First-principles data

| compound | case | theory | remark | D(0 K) [eV] |
|---|---|---|---|---|
| gas-phase dissociation ZrCl3(NHMe)⁻ → ZrCl2(NHMe)⁻ + Cl | - | ωB97M-V//ωB97X-D3(BJ) | not checked against measurements | 5.18 |
| gas-phase dissociation Zn(SMe)2⁺ → Zn(SMe) + SMe⁺ | - | ωB97M-V//ωB97X-D3(BJ) | not checked against measurements | 3.77 |
| the gas-phase dissociation Te(SiH3)⁺ → Te + SiH3⁺ | - | ωB97M-V//ωB97X-D3(BJ) | not checked against measurements | 2.13 |
| gas-phase dissociation VO(OMe)⁺ → VO⁺ + OCH3 | - | ωB97M-V//ωB97X-D3(BJ) | not checked against measurements; unsure, as CCSD(T) disagrees | 3.40 |
| gas-phase dissociation SnH2(OMe)2⁺ → SnH(OMe)2 + H⁺ | - | ωB97M-V//ωB97X-D3(BJ) | not checked against measurements | 7.41 |
| gas-phase fragmentation of SiCl₃(OCH₂CF₃)⁺ to Cl⁺ and neutral SiCl₂(OCH₂CF₃) | - | ωB97M-V//ωB97X-D3(BJ) | not checked against measurements | 6.88 |
| the gas-phase dissociation GeHF⁻ → GeF⁻ + H | - | ωB97M-V//ωB97X-D3(BJ) | not checked against measurements | 2.79 |
| Zn(NCO)⁻ + NCO dissociation channel of gas-phase Zn(NCO)₂⁻ | - | ωB97M-V//ωB97X-D3(BJ) | not checked against measurements | 3.40 |
| gas-phase dissociation P(OMe)2⁺ → P(OMe) + OCH3⁺ (rearranged) | - | ωB97M-V//ωB97X-D3(BJ) | not checked against measurements | 4.44 |
| gas-phase fragmentation of SnCl₂(OH₂)⁺ to Cl⁺ and neutral SnCl(OH₂) | - | ωB97M-V//ωB97X-D3(BJ) | not checked against measurements | 8.03 |
| gas-phase dissociation Re(OMe)⁺ → Re⁺ + OCH3 | - | ωB97M-V//ωB97X-D3(BJ) | not checked against measurements | 3.27 |
| the gas-phase dissociation IrI2⁻ → IrI⁻ + I | - | ωB97M-V//ωB97X-D3(BJ) | not checked against measurements; includes a large, rough spin-orbit shift; a ground state's spin is unsure | 4.11 |
| the gas-phase dissociation AlMe2(OAc)⁻ → AlMe(OAc)⁻ + CH3 | - | ωB97M-V//ωB97X-D3(BJ) | not checked against measurements; the ion is at best metastable | 2.53 |
| gas-phase dissociation SiH2(C2H4)⁻ (rearranged) → SiH(C2H4) + H⁻ | - | ωB97M-V//ωB97X-D3(BJ) | not checked against measurements; the ion is at best metastable | 2.64 |
| gas-phase cleavage of the parent ion AsH₂(SH)⁺ into the fragment ion AsH(SH)⁺ and atomic H | - | ωB97M-V//ωB97X-D3(BJ) | not checked against measurements | 1.75 |
| dissociation of WH₂F₄⁻ into WHF₄ and H⁻ in the gas phase | - | ωB97M-V//ωB97X-D3(BJ) | not checked against measurements | 3.90 |
| gas-phase dissociation n-C4F9⁻ → C2F5⁻ + C2F4 | parent molecule: nonafluorobutyl radical | ωB97M-V//ωB97X-D3(BJ) | not checked against measurements | 1.78 |
| the gas-phase dissociation CHBr⁺ → CBr + H⁺ | - | ωB97M-V//ωB97X-D3(BJ) | not checked against measurements | 7.91 |
| gas-phase cleavage of the parent ion SnCl₃I⁺ into the fragment ion SnCl₃⁺ and atomic I | - | ωB97M-V//ωB97X-D3(BJ) | not checked against measurements | 1.17 |
| gas-phase dissociation Al(C5Me5)Me2⁻ (rearranged) → AlMe2 + C5Me5⁻ | - | ωB97M-V//ωB97X-D3(BJ) | not checked against measurements; the ion is at best metastable | 1.78 |
| gas-phase dissociation Htriaz⁺ (rearranged) → triaz + H⁺ | parent molecule: 1,3-diisopropyltriazene, triaz: the neutral radical of the 1,3-diisopropyltriazenido ligand | ωB97M-V//ωB97X-D3(BJ) | not checked against measurements; the ion is at best metastable | 9.96 |
| the gas-phase dissociation SnCl2(NH2)2⁻ → SnCl(NH2)2⁻ + Cl | - | ωB97M-V//ωB97X-D3(BJ) | not checked against measurements | 2.58 |
| gas-phase dissociation AlMe2(NEtMe)⁺ → AlMe2⁺ + NEtMe | - | ωB97M-V//ωB97X-D3(BJ) | not checked against measurements | 2.52 |
| the gas-phase dissociation ZrCl3(NEtMe)⁻ → ZrCl3⁻ + NEtMe | - | ωB97M-V//ωB97X-D3(BJ) | not checked against measurements; a ground state's spin is unsure | 3.51 |
| gas-phase dissociation Cu(NHMe)⁻ → Cu⁻ + NHMe | - | ωB97M-V//ωB97X-D3(BJ) | not checked against measurements | 1.73 |
| the gas-phase dissociation Si(OH)(OEt)2⁻ → Si(OEt)2 + OH⁻ | - | ωB97M-V//ωB97X-D3(BJ) | not checked against measurements | 3.05 |
| the gas-phase dissociation SiCl2Br2⁻ → SiCl2Br + Br⁻ | - | ωB97M-V//ωB97X-D3(BJ) | not checked against measurements | 1.69 |
| gas-phase dissociation GaMe2(StBu)⁻ → GaMe(StBu) + CH3⁻ | - | ωB97M-V//ωB97X-D3(BJ) | not checked against measurements | 3.27 |
| the gas-phase dissociation AsHMe⁻ → AsH + CH3⁻ | - | ωB97M-V//ωB97X-D3(BJ) | not checked against measurements | 3.34 |
| gas-phase dissociation SbMe2(NCO)⁻ → SbMe2⁻ + NCO | - | ωB97M-V//ωB97X-D3(BJ) | not checked against measurements | 3.19 |
| gas-phase dissociation SnMe3(SiH3)⁻ → SnMe2(SiH3)⁻ + CH3 | - | ωB97M-V//ωB97X-D3(BJ) | not checked against measurements; the ion is at best metastable | 0.72 |
| gas-phase fragmentation of WOCl₄(OH₂)⁺ to O⁺ and neutral WCl₄(OH₂) | - | ωB97M-V//ωB97X-D3(BJ) | not checked against measurements | 9.54 |